## tetragonal Rh3P2 in No. 115
MS0 results
electronic DOS in a window of about ±0.2 eV centered on the Fermi energy: 0.459 states/eV per atom

## tetragonal Co2VSi2 in No. 139, in the Co2ZrSi2 lattice
WC results
electronic DOS in a window of about ±0.2 eV centered on the Fermi energy: 1.048 states/eV per atom
spin polarization near E_F: 42.83 %
largest single-site spin moment (m_max): 1.142 Bohr magnetons

## HfPdNiAl in P-3m1
LDA (VWN) results
electronic DOS in a window of about ±0.2 eV centered on the Fermi energy: 0.556 states/eV per atom

## orthorhombic ZrAu3 in No. 59, ε_biax = -3% in the (010) plane
DFT-PBEsol results
electronic DOS in a window of about ±0.2 eV centered on the Fermi energy: 0.470 states/eV per atom
ΔE vs. the undeformed cell: 19.22 meV atom⁻¹
average in-plane stress (tensile positive): -5.238 GPa

## tetragonal V5CuFe4 in No. 123
LDA (VWN) results
electronic DOS in a window of about ±0.2 eV centered on the Fermi energy: 1.300 states/eV per atom
largest single-site spin moment (m_max): 0.000 Bohr magnetons

## hexagonal WNb2S6 in No. 187
rev-vdW-DF2 results
electronic DOS in a window of about ±0.2 eV centered on the Fermi energy: 0.589 states/eV per atom

## cubic La6Al2NO in No. 225, ε_biax = -2% in the (110) plane
DFT-r2SCAN results
remark: doubtful
electronic DOS in a window of about ±0.2 eV centered on the Fermi energy: 0.400 states/eV per atom

## MgCdHg2Te4 in P4mm
DFT-r2SCAN results
electronic DOS in a window of about ±0.2 eV centered on the Fermi energy: 0.469 states/eV per atom

## orthorhombic Zr2Nb4FeAs2 in No. 38
DFT-HSE06 results
electronic DOS in a window of about ±0.2 eV centered on the Fermi energy: 0.343 states/eV per atom

## monoclinic Ir3CuAl4 in No. 10
DFT-PBEsol results
electronic DOS in a window of about ±0.2 eV centered on the Fermi energy: 0.345 states/eV per atom

## tetragonal Ni5TlAs in No. 123
DFT-r2SCAN results
electronic DOS in a window of about ±0.2 eV centered on the Fermi energy: 0.236 states/eV per atom

## monoclinic W2Co2NiRh in No. 5, ε_biax = -1.6% in the (001) plane
DFT-r2SCAN results
electronic DOS in a window of about ±0.2 eV centered on the Fermi energy: 0.947 states/eV per atom
average in-plane stress (tensile positive): -9.829 GPa

## orthorhombic ordered Sn0.25Ge0.75S in No. 47
DFT-HSE06 results
electronic DOS in a window of about ±0.2 eV centered on the Fermi energy: 0.011 states/eV per atom

## Y4AgAuZn2 in Pmm2
DFT-HSE06 results
electronic DOS in a window of about ±0.2 eV centered on the Fermi energy: 0.479 states/eV per atom

## NiCu in P3m1, at 4 GPa
WC results
electronic DOS in a window of about ±0.2 eV centered on the Fermi energy: 1.127 states/eV per atom
mean magnitude of the group velocity on the Fermi surface: 2.533 10⁵ m/s
spin polarization near E_F: -59.22 %
largest single-site spin moment (m_max): 0.425 Bohr magnetons

## tetragonal Pd5PbGe in No. 123
DFT (LDA) results
electronic DOS in a window of about ±0.2 eV centered on the Fermi energy: 0.136 states/eV per atom

## B19 WIr in Pmma
OFR2 results
electronic DOS in a window of about ±0.2 eV centered on the Fermi energy: 0.625 states/eV per atom
mean magnitude of the group velocity on the Fermi surface: 5.458 10⁵ m/s

## trigonal In3Ag2Co2Sb3 in No. 156, uniaxial [1-100] strain of -3.6%, laterally clamped
DFT-PBEsol results
electronic DOS in a window of about ±0.2 eV centered on the Fermi energy: 0.513 states/eV per atom
ΔE vs. the undeformed cell: 10.13 meV atom⁻¹
uniaxial stress (tension positive): -4.588 GPa

## cubic TaPd in No. 221
DFT-HSE06 results
electronic DOS in a window of about ±0.2 eV centered on the Fermi energy: 1.127 states/eV per atom
mean magnitude of the group velocity on the Fermi surface: 4.353 10⁵ m/s
relative total energy (P4/nmm phase taken as zero): 472.3 meV atom⁻¹

## tetragonal CoPtNi2Si4 in No. 107
DFT-PBEsol results
electronic DOS in a window of about ±0.2 eV centered on the Fermi energy: 0.342 states/eV per atom

## monoclinic ZrPdSi3 in No. 10
DFT-r2SCAN results
electronic DOS in a window of about ±0.2 eV centered on the Fermi energy: 0.229 states/eV per atom

## hexagonal Au3Ge in No. 194
AM05 results
electronic DOS in a window of about ±0.2 eV centered on the Fermi energy: 0.294 states/eV per atom

## Au3Pd4 in I4/mmm
MS-B86bl results
electronic DOS in a window of about ±0.2 eV centered on the Fermi energy: 1.018 states/eV per atom

## cubic ScIr2Hf in No. 225
DFT-PBEsol results
electronic DOS in a window of about ±0.2 eV centered on the Fermi energy: 0.775 states/eV per atom
mean magnitude of the group velocity on the Fermi surface: 4.918 10⁵ m/s

## Eu2STe in P4/mmm
DFT-r2SCAN results
electronic DOS in a window of about ±0.2 eV centered on the Fermi energy: 1.703 states/eV per atom
mean magnitude of the group velocity on the Fermi surface: 0.443 10⁵ m/s
spin polarization near E_F: 99.03 %
largest single-site spin moment (m_max): 6.551 Bohr magnetons

## tetragonal SrMnP in No. 129, P = 1.5 GPa
PBEsol+SOC results
electronic DOS in a window of about ±0.2 eV centered on the Fermi energy: 0.630 states/eV per atom
largest single-site spin moment (m_max): 1.544 Bohr magnetons
largest single-atom μ_orb (magnitude): 0.022 Bohr magnetons

## La2Ru2GaSi in P4mm
DFT-r2SCAN results
electronic DOS in a window of about ±0.2 eV centered on the Fermi energy: 0.792 states/eV per atom

## niobium disulphide, sheet, -1% in-plane uniaxial strain perpendicular to the shortest lattice vector
MS2 results
electronic DOS in a window of about ±0.2 eV centered on the Fermi energy: 0.617 states/eV per atom

## rhombohedral Ta5C3As2 in No. 166
HSE12s results
electronic DOS in a window of about ±0.2 eV centered on the Fermi energy: 0.279 states/eV per atom

## tetragonal Nb2MnFeIr2Al2 in No. 115, ε_biax = -0.75% in the (001) plane
DFT-HSE06 results
electronic DOS in a window of about ±0.2 eV centered on the Fermi energy: 0.121 states/eV per atom
spin polarization near E_F: 86.83 %
largest single-site spin moment (m_max): 1.880 Bohr magnetons

## orthorhombic Ti2BiSb3 in No. 42, ε_biax = +1% in the (001) plane
DFT-PBEsol results
electronic DOS in a window of about ±0.2 eV centered on the Fermi energy: 0.363 states/eV per atom
ΔE vs. the undeformed cell: 2.278 meV atom⁻¹
average in-plane stress (tensile positive): 1.784 GPa

## tetragonal MoZrCN in No. 99
DFT-r2SCAN results
electronic DOS in a window of about ±0.2 eV centered on the Fermi energy: 0.538 states/eV per atom